Simulation summary

Compound  System  Theory  Remark  C 1s core-level binding energy (CLBE, from the surface's pre-adsorption vacuum level, aligned to one measured peak) [eV]
surface-hydroxylated m-HfO2(-111) (2.3 OH_t and 2.3 OH_br per nm²)  C atom (bonded to 2 H, N and C) of intact adsorbed HNEtMe, coverage 0.76 × 10¹⁴ cm⁻²  HSE06 ΔSCF on r²SCAN+rVV10 geometries  its lab check passed, but had no case like this  290.93